{"formula": "triclinic ordered Zr₀.₂₅Hf₀.₂₅Ti₀.₅O₂", "sg": "P-1", "case": "(001) in-plane biaxial strain of -1%", "xc": "PBE", "computed smallest direct gap [eV]": 2.094}
{"formula": "Cs2SeBr6", "sg": "Fm-3m", "xc": "PBE", "average volume per atom [Å³ per atom]": 35.3}
{"formula": "tetragonal copper monoxide", "sg": "P4₂/mmc", "case": "-2% axial strain in the [100] direction", "xc": "PBE", "c lattice constant [Å]": 5.190, "theoretical density [g cm⁻³]": 5.932, "mean NN distance [Å]": 1.952, "d_min(O–first shell) [Å]": 1.948, "first-shell O bond distance (max.) [Å]": 1.966, "average transverse strain [%]": 0.509, "measured": "unstrained CuO (C2/c): density = 6.45 g/cm³ (298 K)"}
{"formula": "MgGa2GeN4", "sg": "Pmm2", "xc": "PBEsol", "first-shell N bond distance (max.) [Å]": 2.094}
{"formula": "hexagonal BeAg₂SiC₂", "sg": "P-6m2", "xc": "rev-vdW-DF2", "mean density of states in a window of roughly ±0.2 eV centred on E_F [states/eV per atom]": 0.275}
{"formula": "tetragonal ordered CdSe₀.₂Te₀.₈", "sg": "I4/mmm", "case": "at 3 GPa", "xc": "LDA", "average volume per atom [Å³ per atom]": 24.7}
{"formula": "hcp elemental magnesium", "case": "+0.75% axial strain in the [11-20] direction", "xc": "PBE+D2", "mean density of states in a window of roughly ±0.2 eV centred on E_F [states/eV per atom]": 0.401, "E_strain [meV atom⁻¹]": 0.018, "axial stress under uniaxial loading (tensile positive) [GPa]": 0.048}
{"formula": "rutile-type chromium(IV) oxide", "case": "+1.5% strain along the [001] axis, no transverse cell relaxation", "xc": "LDA", "net magnetic moment μ [Bohr magnetons per atom]": 0.67, "measured": "unstrained CrO2 (P42/mnm): saturation moment per atom = 0.677 μB (0 K)"}